Calculated properties

revPBE predicts that a (010) slab of PtGe<sub>2</sub> (Pnnm) (6.2 Å film) (remark: doubtful: it includes the strain energy of another functional's geometry) has a surface energy of 1.00 J/m2.
MS2 predicts that a zirconium atom occupying a titanium lattice site in HfTiSi<sub>2</sub> (Pmc2<sub>1</sub>) (25% Zr) has a density of states within about 0.4 eV of the Fermi level of 0.326 states/eV per atom.
DFT-PBEsol predicts that a (110) slab of LiBiI<sub>4</sub> (Imma) (12.5 Å film) has an ionization energy of 5.89 eV.
r2SCAN+D3(BJ) gives Sn2SSe2Te (Pm) a volume of 27.3 Å³/atom.
DFT-PBE gives a sheet of CrCl3 an ionization energy of 6.69 eV.
DFT (LDA) predicts that CuAu-ordered AlGaN<sub>2</sub> (remark: doubtful: it includes the strain energy of another functional's geometry) has an energy of mixing from GaN and AlN in the F-43m structure of -3.091 meV/atom.
HSE06@PBE predicts that a sheet of AsSbSTe2 (under +1.5% of biaxial strain in its plane) has a computed widest gap near the Fermi level of 1.384 eV and a computed gap between filled and empty levels of 1.384 eV.
DFT-PBE predicts that a (11-20) slab of Si<sub>2</sub>CGe (R3m) (10.0 Å film) has a work function of 4.45 eV.
DFT (r2SCAN) gives an iodine atom occupying a chlorine lattice site in K<sub>3</sub>BaSe<sub>2</sub>Cl (P4/mmm) (1 in 4) a substitution energy of 1.06 eV.
HSE06@PBE predicts that the (110) surface of thortveitite-type Mg2As2O7 (C2/m) (10.2 Å film) has a computed smallest direct gap of 5.457 eV.
As measured, bulk SnS2 (CdI2 type (C6), P-3m1) has a smallest direct gap of 2.88 eV (direct transition, optical absorption). DFT (LDA) gives a sheet of 2H-SnS2 (P-3m1) (3 layers) a computed smallest direct gap of 1.629 eV.
DFT-PBEsol predicts that SrCa<sub>7</sub> (P-6m2) has an energy of formation of 0.01 eV/atom.
DFT-PBE predicts that the neutral oxygen vacancy (next to 1 Al, 1 As and 1 Li) in LiAlAs<sub>2</sub>O<sub>7</sub> (C2) (33-atom cell) has a mean outward shift of the defect site's first shell of neighbours of 0.154 Å and a largest shift of a host atom of 0.720 Å.
DFT-PBE predicts that CdGeFe<sub>4</sub>O<sub>8</sub> (F-43m) has a density of 5.500 g/cm³, a mean distance to the nearest neighbour of 1.960 Å, a lattice constant a of 8.652 Å, a mean distance from Ge to its 4 nearest neighbours of 1.844 Å and a mean distance from Cd to its 4 nearest neighbours of 2.112 Å.
DFT-PBEsol gives Al substituting for Cd in wurtzite CdO (P63mc) (under -1% of biaxial strain in the (0001) plane, 1 in 18) a lattice constant a of 3.601 Å, a lattice constant c of 5.670 Å, a mean distance from the doped site to its 4 nearest neighbours of 1.810 Å and a change in volume per atom of -1.923 %.
TPSS predicts that LaBi<sub>3</sub>Al<sub>4</sub>O<sub>12</sub> (Im-3m) (remark: doubtful: it includes the strain energy of another functional's geometry) has an energy of mixing from LaAlO3 and BiAlO3 in the Pm-3m structure of -2.202 meV/atom.
DFT (r2SCAN) gives a (100) slab of Sc<sub>3</sub>Al<sub>2</sub>N<sub>5</sub> (C2/m) (8.8 Å film) an electron affinity of 2.85 eV.
DFT (r2SCAN) predicts that a (11-20) slab of Ge<sub>2</sub>Sn (P-3m1) (4.2 Å film, hydrogen-capped) (remark: doubtful: it includes the strain energy of another functional's geometry) has a surface energy relative to the bulk and H2 molecules of 0.358 J/m².
WC predicts that the (110) surface of TiHfCN (P4/mmm) (6.7 Å film) has a computed band gap of 0.00 eV.
DFT (r2SCAN) gives a tin atom occupying a germanium lattice site in GeSi<sub>7</sub> (P3m1) (1 in 4) a lattice constant a of 3.877 Å, a lattice constant c of 12.73 Å, a mean distance from the doped site to its 4 nearest neighbours of 2.508 Å and a change in volume per atom of 1.609 %.
DFT-PBE gives a (0001) slab of hcp Au (P6<sub>3</sub>/mmc) (7.3 Å film) a mean distance to the nearest neighbour of 2.922 Å, a distance between the film's outermost nuclei of 4.935 Å and a shortest distance between two atoms of 2.922 Å.
PW91 predicts that a (11-20) slab of Ga<sub>2</sub>S<sub>3</sub> (R-3c) (12.4 Å film) has an ionization energy of 6.55 eV.
DFT-PBEsol gives SnSi<sub>2</sub>Ge<sub>2</sub> (Cm) an energy of formation of 0.07 eV/atom.
PET-OMAD-S+D3(BJ) (machine-learned potential) gives Zn<sub>2</sub>SnGeN<sub>4</sub> (Pc) a volume of 12.1 Å³/atom.
DFT (LDA) predicts that the neutral germanium self-interstitial in alpha-GeSe (32-atom cell, Se-rich) (remark: doubtful: it includes the strain energy of another functional's geometry) has a defect formation energy of 1.45 eV.
DFT-PBE gives WGeSi (Fmm2) a lattice constant a of 4.651 Å, a lattice constant b of 13.96 Å, a lattice constant c of 8.070 Å, a density of 10.82 g/cm³, a mean distance to the nearest neighbour of 2.639 Å and a shortest distance between two atoms of 2.614 Å.
HSE06@PBE gives a freestanding sheet of GeAsSe (Pnna) (3 layers) an electron affinity of 3.77 eV.
GLLB-SC gives Si<sub>3</sub>H (P-3m1) (remark: doubtful: the k-points may have missed a band edge, or a crossing of bands) a computed band gap of 1.48 eV.
DFT (LDA) gives a phosphorus atom occupying a sulfur lattice site (4-fold site) in AgTaS<sub>3</sub> (Cmcm) (8.33% P) a density of states within about 0.4 eV of the Fermi level of 0.182 states/eV per atom.
hybrid DFT (HSE06) predicts that a (110) slab of ZrNF (F-43m) (7.3 Å film) has an electron affinity of 1.52 eV.
DFT-PBEsol gives the (110) surface of ScInN2 (P4/mmm) (11.4 Å film) an ionization energy of 3.85 eV.
DFT-PBE predicts that ZnCdO<sub>2</sub> (P4/mmm) has an energy of formation of -1.05 eV/atom.